DFT results

Crystal, Space group, Case, Functional, Density of states within about 0.2 eV of the Fermi energy [states/eV per atom]
La3RhCd3Sn2, P-62m, lattice parameters set to La3RhIn3Sn2 values, PBEsol, 0.639